changchengite (IrBiS), (100) surface plane | DFT (r2SCAN) | surface energy 0.99 J/m²